Calculated properties

Q: What does rSCAN give for CuAgAl2S4 in I-4, #82 (remark: doubtful: it includes the strain energy of another functional's geometry)?
A: The ΔE_mix vs. I-42d CuAlS2 and I-42d AgAlS2 is 14.52 meV per atom.